Simulation summary

HSE06 gives Ti at the Si position paired with a Si vacancy defect (Ti_Si–Vac_Si) in 4H-carborundum [#186] (lowest formation energy configuration for each q) (remark: not checked against measurements) a hydrostatic strain-induced shift in formation energy for charge state q = -2 at ΔV/V = -1.5%, with EF at the valence band maximum of 170 meV, a hydrostatic strain-induced shift in formation energy for charge state q = -2 at ΔV/V = +1.5%, with EF at the valence band maximum of -182 meV, a formation enthalpy change of the defect in charge state -2 with -2% equibiaxial strain in the (001) plane, Fermi energy at the valence-band edge of 186 meV, a change in defect formation energy at -1% strain under uniaxial stress along [100] for charge state -2, most favorable orientation, Fermi level at the VBM of -71 meV and a change in defect formation energy at +1% strain under uniaxial stress along [100] for charge state -2, most favorable orientation, Fermi level at the VBM of -196 meV.

harmonic transition-state theory on RPBE//rev-vdW-DF2 predicts that the reaction HCOOH* → COOH* + H* on Ir(111) precovered with 1.9 (EtCp) per nm² (1.61 nm² cell) has a log10 of the rate constant of the forward reaction in s⁻¹ at 200 °C of 0.2, a log10 of the rate constant of the forward reaction in s⁻¹ at 300 °C of 2.0, a log10 of the rate constant of the forward reaction in s⁻¹ at 400 °C of 3.3 and a log10 of the site-normalized backward rate constant in s⁻¹ at unit coverages, 300 °C of -3.4.

r2SCAN-D4//ωB97X-D3(BJ) gives the ligand redistribution NiCl2(g) + Al(C2H5)3(g) → Ni(C2H5)Cl(g) + Al(C2H5)2Cl(g) (remark: not checked against measurements) a ΔHr(T = 298 K) of -52.5 kJ/mol.

r2SCAN+rVV10 gives a 3-layer stack of α-In2Se3 (fourfold side down) in AbBcA CaAbC BcCaB stacking (registry given bottom first, anions in caps) (remark: not checked against measurements) a magnitude of the electrostatic potential step across a lone α-In2Se3 layer on this lattice of 1.364 V.

r2SCAN+rVV10 predicts that the band of the Ta-O stretch of OH bonded to Ta (one mode per cell) at the reacting site after the step Ta-O-H* + HfCl4 → Ta-O-HfCl3* + HCl (earlier: TaCl5 binds at O-H and loses Cl as HCl, then H2O replaces the grafted group's Cl with OH, releasing HCl (four times)) on SiO2(101) (α-cristobalite, 4.9 single silanols/nm²) (1.6 nm² surface cell) (remark: not checked against measurements; the product may have lower forms; less sure, as it couples to atoms that were held) has an infrared intensity I⊥ (per cell, field perpendicular to the surface plane) of 66 km/mol.

r2SCAN gives Nb at the Mg position (Nb_Mg) in cubic ordered Mg0.25Zn0.75Se [#215] (ordered alloy) (remark: the spin is unsure) a number of singly occupied orbitals in the +3 charge state of 0.0, a number of singly occupied orbitals in the +2 charge state of 1, a number of singly occupied orbitals in the +1 charge state of 2, a number of singly occupied orbitals in the 0 charge state of 3, a local magnetic moment on the Nb atom in charge state +2, within its PAW sphere of 0.76 μB and a local magnetic moment on the Nb atom in charge state +1, within its PAW sphere of 1.43 μB.

HSE06 (relaxed in HSE06) gives interstitial O in amorphous InGaZnO4 of low density (5.53 g/cm³) (at a site where it rests at charge 0 as a peroxide ion, with O bonded to Ga at 1.94 Å, In at 2.19 Å, and O bonded to Ga at 2.02 Å, In at 2.14 Å) (remark: a learned potential made the glass; not checked against measurements, and a related check on crystals missed; one site in one model) a transition level ε(0/−1) measured down from the CBM of 0.72 eV, a transition level ε(−1/−2) measured down from the CBM of 1.55 eV, a transition level ε(0/−2) measured from the VBM of 1.35 eV, a transition level ε(0/−1) measured from the VBM of 1.76 eV and a transition level ε(−1/−2) measured from the VBM of 0.93 eV.

r2SCAN gives an O atom (bonded to 1 In and 1 Ga; to 2 In and 1 Ga without the defect; 1.51 Å from the defect) at interstitial H (charge +1; as a hydroxyl; nearest metals In at 2.3 Å, Ga at 2.4 Å, Ga at 2.7 Å, In at 3.0 Å and In at 3.2 Å) in indium gallium oxide (amorphous, 2 In per 1 Ga) (remark: not checked against measurements; a learned potential made the glass; without the cell's charged background, about 0.2 eV higher per unit of positive charge; with the core hole its sign may differ) an initial-state O 1s core-level binding energy shift relative to the O average in the defect-free film of -0.21 eV and an initial-state O 1s core-level binding energy shift relative to the same atom in the defect-free structure of 0.05 eV.

HSE06 gives Al_Ge at a Ge dangling bond with two Ge and one O back-bonds near the Ge(001)/GeO2 interface (0.8 angstroms inside the germanium from interface 1) (remark: one site in one model; the defect moves or rebonds away from this site; this method missed its lab check) a thermodynamic charge-state transition energy (-1/-2) from the top of the germanium valence band of 0.13 eV.

r2SCAN+rVV10 gives EtSH adsorbed on bare zinc-blende ZnS(110) (intact molecule, surface coverage 0.82 nm^-2) a surface distortion energy of 0.25 eV, a deformation energy of the adsorbate of 0.01 eV, a ΔE_int of the deformed adsorbate and slab of -1.31 eV and a nonlocal correlation contribution to the adsorption energy (dispersion) of -0.26 eV.

B3LYP-D4/C-PCM with no outer waters predicts that the Pb(C10H12N2O8)²⁻ ion in water solution (roughly trigonal prismatic, singlet, ligand bound by 2 amine N and 4 carboxyl O; ligand, in any protonation state: ethylenediaminetetraacetate) has a smallest bond length r(Pb–O) to a ligand carboxyl group of 2.555 Å, a d_max(Pb–O_carboxyl) of 2.668 Å and a Pb–N(amine) distance of 2.612 Å.

HSE06-D3(BJ)//r2SCAN+rVV10 with a ωB97M-V cluster correction gives the etch step (*Ge)3GeH + H(g) → (*Ge)2GeH2 + *Ge• (H• breaking the Ge-Ge back bond) on Ge(111), with one H on each top Ge atom (1.25 nm² cell) (remark: not checked against measurements) a ΔE (separated reactants → product) of -0.83 eV.